Computed values

r²SCAN+rVV10 run on ordered W0.25Mo0.75Se0.75Te1.25 (space group P1), S dopant on a Te site (site 2 of 5), 1 in 10 finished: cell length a = 3.423 Å, b-axis lattice constant = 5.930 Å, unit cell dimension c = 14.27 Å, average of the 3 shortest interatomic distances from the doping site = 2.415 Å, lattice volume change on a per-atom basis = -1.494 %